Q: What does r2SCAN+U give for RbMnF4 (P4/mbm, no. 127)?
A: The magnetic moment per atom is 0.7 μB per atom.

Task: estimate the r2SCAN+rVV10 result for Li2C6(CO3) (P321, no. 150).
Answer: magnetic moment per atom 0.0 μB per atom

Q: What does GGA-PBE give for D023-ZrGa3 (I4/mmm, no. 139)?
A: The magnetic moment per atom is 0.0 μB per atom.

Q: What does r²SCAN give for Ca2EuVO6 (R-3, no. 148)?
A: The magnetic moment per atom is 0.6 μB per atom.

Task: estimate the GGA-PBE result for Pb2IF3 (P-3m1, no. 164).
Answer: magnetic moment per atom 0.0 μB per atom

Q: What does GGA-PBE give for Cs2NaEuCl6 (Fm-3m)?
A: The magnetic moment per atom is 0.6 μB per atom.

Q: What does r²SCAN give for double perovskite Cs2NaScBr6?
A: The magnetic moment per atom is 0.0 μB per atom.

Task: estimate the GGA-PBE result for Ca3Ni7B2 (R-3m, no. 166).
Answer: magnetic moment per atom 0.0 μB per atom

Q: What does r²SCAN give for Na4Cu2S3 (Cm, no. 8)?
A: The magnetic moment per atom is 0.0 μB per atom.

Task: estimate the r²SCAN result for HoSeF (P4/nmm, no. 129) (remark: 4f moments left out).
Answer: magnetic moment per atom 0.0 μB per atom

Q: What does GGA-PBE give for ZrNiSi (P-62m, no. 189)?
A: The magnetic moment per atom is 0.0 μB per atom.

Q: What does HSE give for Zn2NI (Pnma, no. 62)?
A: The magnetic moment per atom is 0.0 μB per atom.